DFT results

## H1 N2 P1 (P2_12_12_1), neutral vacancy on the N sublattice (V_N) (3-fold site), 32-atom cell, from the pure elements
BLYP results
remark: doubtful: it includes the strain energy of another functional's geometry
formation energy E_f: 2.52 eV

## AlB2P3 (Pmm2), Ga substituting for Al, 1 in 8
r2SCAN-L results
remark: doubtful: it includes the strain energy of another functional's geometry
substitutional energy: 0.30 eV

## Fe2 Ge1 Hf1 (Fm-3m), neutral vacancy on the Fe sublattice (V_Fe), 32-atom cell, from the pure elements
r2SCAN+rVV10 results
remark: doubtful: it includes the strain energy of another functional's geometry
formation energy E_f: 2.81 eV

## Co1 Ni1 Zr2 (P2_1/m), Al at the Co position (Al_Co), 25% Al
EV93 results
average DOS within approximately ±0.4 eV of the Fermi level: 0.817 states/eV per atom

## Ag1 Ba4 Ge1(001) (C2/c), 12.3 Å film
MGGAC results
average DOS within approximately ±0.2 eV of the Fermi level: 0.919 states/eV per atom

## Co2 Ir2 Ru1(10-10) (P-3m1), 4.6 Å film
GGA-PBEsol results
mean nearest-neighbour distance: 2.406 Å
slab thickness between the outermost nuclei: 3.447 Å
closest atom–atom distance: 2.284 Å

## Cu2 Ni1(0001) (P-3m1), 12.2 Å film
MACE-MPA-0 (machine-learned potential) results
γ_surf: 1.21 J/m2

## Nb2Ru (I4/mmm)
WC results
average DOS within approximately ±0.4 eV of the Fermi level: 0.908 states/eV per atom

## C2 Hf2 N1 Zr1 (P-3m1)
HSE06 results
average DOS within approximately ±0.2 eV of the Fermi level: 0.132 states/eV per atom

## Al3 As8 B4 In1 (Cm), P at the As position (P_As) (site 7 of 8), 1 in 24
r²SCAN results
unit-cell edge length a: 6.450 Å
lattice parameter b: 3.724 Å
lattice parameter c: 25.08 Å
mean nearest-neighbor distance dNN of the dopant site: 1.978 Å
volume change per atom: -0.556 %

## Au1 Co1 In2 Sb2(11-20) (R-3m), 8.9 Å film
GGA-PBEsol results
work function Φ: 4.51 eV

## Ba2IrPdIn4 (Amm2)
SCAN+rVV10 results
remark: doubtful: it includes the strain energy of another functional's geometry
ΔEf: -0.61 eV per atom

## Bi2 O5 Sr2 (Pnma), Ti at the Bi position (Ti_Bi) (site 2 of 2), 1 in 8
GGA-PBEsol results
substitutional energy: -3.60 eV

## chalcopyrite copper indium disulfide, Bi at the S position (Bi_S), 1 in 16
r²SCAN results
substitutional energy: 2.41 eV

## α-technetium(III) chloride, Ru at the Tc position (Ru_Tc), 1 in 6
r2SCAN+rVV10 results
total spin magnetic moment of the cell: 1 Bohr magnetons

## Ge1 O4 Ti1(100) (I-4m2), 5.6 Å film
r²SCAN results
γ_surf: 0.85 J/m2